DFT results

With r²SCAN, we obtain for a (01-13)-oriented Fe7Co2 surface (space group #164) a γ_surf of 2.61 J/m².